Calculated properties

1. ZrCuSiAs [P4/nmm]: DFT (r2SCAN) mean Bader effective charge Q<sub>B</sub> of Zr 1.59 e, mean Bader effective charge Q<sub>B</sub> of Cu 0.12 e, mean Bader effective charge Q<sub>B</sub> of Si -0.63 e, mean Bader effective charge Q<sub>B</sub> of As -1.09 e